Simulation summary

Calculations on H₄GaNF₄ [I4/mcm] with PBEsol+D3(BJ) (remark: doubtful: it includes the strain energy of another functional's geometry) yield an E_form of -1.6 eV/atom.
With AM05, we obtain for In₆N₅P [P3m1] (remark: doubtful: it includes the strain energy of another functional's geometry) an E_form of 0.0 eV/atom.